Simulation summary

formula, symmetry, case, expt., functional, remark, result
stannite-type Cu2HgSiTe4, -, -, -, r2SCAN+rVV10, -, magnetization M 0.00 μB per atom
DySBr, Pmmn, -, -, r2SCAN+D4, -, "frequency of the lowest-lying optic mode at the zone centre 47 1/cm; highest phonon frequency at Γ with the non-analytical term correction 343 1/cm; minimum principal static dielectric constant εs,min 5.15"
intermetallic Ca5Zn4Ga, P4/mmm, -, -, r2SCAN, -, calculated band-gap energy 0.00 eV
Ba3MoO6 (barium molybdenum oxide), Fm-3m, "gap: HSE06, wavelength: 589, thickness: 500", -, "r2SCAN with independent particles and HSE06's gap, where absorption reaches 1 per μm", "by direct transitions alone, 0.28 eV above the indirect gap", photon energy at which the absorption coefficient reaches 1 μm⁻¹ 3.57 eV
Rb2Cu2TiS4 (rubidium copper titanium sulfide), P4_2/mcm, -, -, r2SCAN, -, mean κ_lat at 300 K with no phonon–isotope scattering (r2SCAN phonon BTE) 1.96 W/(m·K); relative weight of four-phonon processes in the scattering of heat-conducting phonons at 300 K (r2SCAN Boltzmann transport) 14 %
beta-NaAlO2, -, -, density 2.754 g/cm³ (orthorhombic), r2SCAN, -, ρ_calc 2.77 g/cm³; signed distance to the hull of all other phases (positive above) -107 meV per atom; cohesive energy 5.40 eV per atom
CsYBeTe3 (cesium yttrium beryllium telluride), Cmcm, -, -, r2SCAN, -, ΔHf -1.25 eV per atom
Rb2Cu2ZrS4 (rubidium copper zirconium sulfide), C2/m, -, -, HSE06, -, magnetization M 0.00 μB per atom
FeSi-type ZrSb, -, -, -, PBEsol, -, ρ(300 K) for 8 nm × 8 nm wire 41.3 μΩ cm
La4Ge3S12, R3c, -, -, "r2SCAN+rVV10 with independent particles and HSE06's gap, at long wavelengths", -, independent-particle birefringence Δn in the long-wavelength limit 0.004; long-wavelength refractive index (IPA) 2.53
Y5In3, P63/mcm, -, -, r2SCAN, -, rms Fermi velocity 1.54 10⁵ m/s
LiNbO3-type MgTiO3, R3c, -, MgTiO3 (R-3): band gap 3.7 eV (298 K), HSE06, -, calculated direct band gap 5.31 eV